Simulation summary

Within r²SCAN+D3(BJ), BaGa₄ in I4/mmm (remark: doubtful) is found to have a density of states within about 0.4 eV of the Fermi energy of 0.236 states/eV per atom.

A (101̄0)-oriented surface of Hf₃C₂N in P3̄m1 (8.4 Å film) was studied in DFT (PBEsol), where its density of states within about 0.2 eV of the Fermi energy equals 0.526 states/eV per atom.

Within r²SCAN+D3(BJ), Ta₂NbSe₆H₃ in Cm is found to have a heat of formation of -0.9 eV per atom.

The neutral copper vacancy in Ru₂CuO₆ in P4₂/mnm (36-atom cell) was studied in PBEsol+DMFT, where its largest screened d-shell local moment in the paramagnetic phase equals 0.636 μB and its max. instantaneous d moment equals 1.774 μB.

Within r²SCAN+rVV10, a hydrogen dopant on an oxygen site (site 4 of 4) in NaFeSO₄F in P1̄ (1 in 16) is found to have a substitution energy E_sub of 4.2 eV.

The (010) surface of Ba3Ag4Sn2 in C2/m (4.8 Å film) was studied in r2SCAN meta-GGA, where its surface energy σ equals 0.6 J m-2.

NiZrGeAs in P4/nmm was studied in r2SCAN meta-GGA, where its unit cell dimension a equals 3.731 Å, its c equals 9.251 Å, its ρ_calc equals 7.672 g cm⁻³, its mean nearest-neighbor separation equals 2.546 Å and its minimum interatomic distance equals 2.371 Å.

CoNi5 in Cmmm was studied in HSE06 hybrid DFT, where its density of states within about 0.2 eV of the Fermi energy equals 0.352 states/eV per atom, its spin polarization ratio near the Fermi energy equals -45.24 % and its highest spin moment of any atom equals 2.161 μB.